At the DD-r2SCANH with spin-orbit coupling level, tetragonal ordered BeTe<sub>0.5</sub>Se<sub>0.5</sub> (#115) shows an excess of the smallest direct bandgap over the fundamental bandgap at the DD-r2SCANH level of 0.00 eV. According to DD-r2SCANH with spin-orbit coupling, defect chalcopyrite HgGa<sub>2</sub>Se<sub>4</sub> has an excess of the smallest direct bandgap over the fundamental bandgap at the DD-r2SCANH level of 0.00 eV. At the DD-r2SCANH with spin-orbit coupling level, NiAs-type MgTe (P63/mmc) shows an excess of the smallest direct bandgap over the fundamental bandgap at the DD-r2SCANH level of 1.43 eV. According to DD-r2SCANH with spin-orbit coupling, monoclinic Ag<sub>2</sub>Al<sub>2</sub>Se<sub>3</sub>S (#5) has an excess of the smallest direct bandgap over the fundamental bandgap at the DD-r2SCANH level of 0.00 eV.